ordered Ge₀.₆₂₅Si₀.₃₇₅ (Pm)
functional: DFT (r2SCAN)
lowest optical phonon frequency at Γ (imaginary shown as negative): 67.18 cm^-1

Ti4ZnC2S (P-6m2)
functional: SevenNet-0 (machine-learned potential)
lowest optical phonon frequency at Γ (imaginary shown as negative): 77.66 cm^-1

YCo₂Ge₂ (I4/mmm), ε_biax = +1.5% in the (001) plane
functional: hybrid DFT (HSE06)
lowest optical phonon frequency at Γ (imaginary shown as negative): 142.8 cm^-1

Sc₂B (P3̄m1)
functional: DFT (LDA)
lowest optical phonon frequency at Γ (imaginary shown as negative): 186.8 cm^-1

NaLi₂BiBr₆ (R3)
functional: DFT (r2SCAN)
lowest optical phonon frequency at Γ (imaginary shown as negative): 48.88 cm^-1

In₂Sn (P6₃/mmc)
functional: MACE-MPA-0 (machine-learned potential)
lowest optical phonon frequency at Γ (imaginary shown as negative): 12.61 cm^-1

W₇Ag (C2/m)
functional: DFT-PBEsol
lowest optical phonon frequency at Γ (imaginary shown as negative): 66.54 cm^-1
electron-phonon mass enhancement parameter λ: 0.336
electronic mean free path ℓ at room temperature: 8.506 nm

GaAl₃N₃P (Amm2)
functional: DFT (LDA)
lowest optical phonon frequency at Γ (imaginary shown as negative): 95.94 cm^-1

NbAsP (C2/m), under +1.2% shear between [001] and [010]
functional: DFT-PBEsol
lowest optical phonon frequency at Γ (imaginary shown as negative): 141.0 cm^-1

BaPtSi₃ (I4mm)
functional: optB88-vdW
lowest optical phonon frequency at Γ (imaginary shown as negative): 112.5 cm^-1

TiFeNiAl (F4̄3m), biaxially strained by +4.5% in the (001) plane, cell otherwise fixed
functional: EAM (force field)
lowest optical phonon frequency at Γ (imaginary shown as negative): 147.7 cm^-1

Sb₂CrO₂Te₃ (I4/mmm)
functional: DFT (r2SCAN)
lowest optical phonon frequency at Γ (imaginary shown as negative): -88.49 cm^-1

ordered AlAs₀.₈Sb₀.₂ (I4̄m2), uniaxial strain ∥ [001]: -0.5%
functional: DFT-PBEsol
lowest optical phonon frequency at Γ (imaginary shown as negative): 57.00 cm^-1
orientation-averaged phonon thermal conductivity at room temperature: 32.46 W/(m·K)
κ_lat ⊥ c at room temperature: 38.37 W/(m·K)
isotropic average of the lattice thermal conductivity tensor at room temperature in the absence of isotopic disorder: 32.68 W/(m·K)

MgC2 (P42/mnm)
functional: r2SCAN+rVV10
lowest optical phonon frequency at Γ (imaginary shown as negative): -107.7 cm^-1

ordered Cd₀.₅Zn₀.₅Te (Pmc2₁), under +1.5% shear between [100] and [001]
functional: DFT-PBEsol
lowest optical phonon frequency at Γ (imaginary shown as negative): 29.57 cm^-1

NiAs-type SnCu (P6₃/mmc), under +1.5% shear between [0001] and [112̄0]
functional: DFT-PBEsol
lowest optical phonon frequency at Γ (imaginary shown as negative): 111.7 cm^-1

CdSiF₆ (R3̄)
functional: PET-MAD-S 1.6 (machine-learned potential)
lowest optical phonon frequency at Γ (imaginary shown as negative): 118.0 cm^-1

ordered ZnS₀.₅Se₀.₂₅Te₀.₂₅ (R3m)
functional: DFT-PBEsol
lowest optical phonon frequency at Γ (imaginary shown as negative): 37.73 cm^-1

SrPbS₂ (R3̄m)
functional: DFT-PBEsol
lowest optical phonon frequency at Γ (imaginary shown as negative): 60.37 cm^-1
orientation-averaged phonon thermal conductivity at room temperature: 2.131 W/(m·K)
κ_lat ⊥ c at room temperature: 2.136 W/(m·K)
c-axis lattice thermal conductivity at room temperature: 2.120 W/(m·K)
isotropic average of the lattice thermal conductivity tensor at room temperature in the absence of isotopic disorder: 2.135 W/(m·K)

ordered Sn₀.₅Ge₀.₅O (P4mm), ε_biax = -4.5% in the (001) plane
functional: r2SCAN+rVV10
lowest optical phonon frequency at Γ (imaginary shown as negative): 127.5 cm^-1

Al₄NPAs₂ (P4̄2m)
functional: HSE12s
lowest optical phonon frequency at Γ (imaginary shown as negative): 119.0 cm^-1

V4CrFe (P4/mmm)
functional: BEEF-vdW
lowest optical phonon frequency at Γ (imaginary shown as negative): 118.8 cm^-1

ordered Hf₀.₅Ti₀.₅Se₂ (P2/m), ε_biax = +2% in the (100) plane
functional: rVV10
lowest optical phonon frequency at Γ (imaginary shown as negative): -79.88 cm^-1

RbCdP (P4/nmm)
functional: DFT-PBEsol
lowest optical phonon frequency at Γ (imaginary shown as negative): 71.25 cm^-1